First-principles data

At the rev-vdW-DF2 level, inward diffusion of H at the TiN(100) surface (most weakly bound atom of a 9.8 atoms/nm² H adlayer (7 per cell), the rest remaining adsorbed, from its most stable subsurface site within 2.15 Å of the surface to its most stable site at a depth of 2.15–4.3 Å) (remark: not checked against measurements; metastable, as a structure with two adatoms bonded lies lower; not the effective barrier, as the route passes a lower minimum that would trap the atom) shows an energy of the saddle point relative to the starting site, without zero-point energy of 1.45 eV.
At the r2SCAN + T-matrix and Boltzmann transport level, a beryllium-on-gallium substitution in indium gallium zinc oxide (ZnInGaO4) in R3m (ordered cell, q = +1, no phonon-electron scattering, n_def = 1e20 cm⁻³, isotropic average) (remark: this method missed its lab check on dopants that give free carriers; the defect's scattering is probably a little low; the real, disordered material conducts heat much less well) shows a lattice thermal conductivity κ_L at 200 K of 28.2 W/(m K), a lattice thermal conductivity κ_L at 400 K of 13.4 W/(m K) and a lattice thermal conductivity κ_L at 600 K of 8.86 W/(m K).
At the HSE level, a sulfur-on-nitrogen substitution adjacent to a zinc-on-gallium substitution in gallium(III) nitride (GaN) (global-minimum configuration found for each charge state) (remark: not checked against measurements) shows a change in defect formation energy at -1.5% volumetric strain under hydrostatic deformation, charge state 0 of 250 meV, a change in defect formation energy at +1.5% volumetric strain under hydrostatic deformation, charge state 0 of -244 meV, a strain-induced shift in formation energy under -2% in-plane biaxial strain on (001), charge state q = 0 of 484 meV, a strain-induced shift in formation energy under +2% in-plane biaxial strain on (001), charge state q = 0 of -477 meV, a ΔE_form (-1% strain, uniaxial stress ∥ [100], q = 0, most stable orientation) of 78 meV and a ΔE_form (+1% strain, uniaxial stress ∥ [100], q = 0, most stable orientation) of -88 meV.
According to r²SCAN, a Zn atom (bonded to 3 O and 2 H; to 4 O without the defect; 1.73 Å from the defect) at an O vacancy holding two H (charge 0; as two H on metals; the missing O was bonded to 2 Ga and 1 Zn; nearest metals Ga at 1.7 Å, Zn at 1.8 Å, Ga at 2.1 Å, Ga at 3.0 Å and Ga at 3.3 Å) in amorphous Ga-Zn oxide (Ga:Zn = 2:1) (remark: such values missed their lab check; a learned potential made the glass) has a QCC C_Q for Zn-67 of 20.0 MHz and a quadrupolar asymmetry parameter η_Q of 0.71.